Simulation summary

Crystal & Symmetry & Theory & Interband ε$_2$ at 3 eV & Interband ε$_2$ at 5 eV \\
\hline
tetragonal TiMnNi₂Ir₂Al₂ & P4̄m2 & DFT (r2SCAN) & 15 & 9.3 \\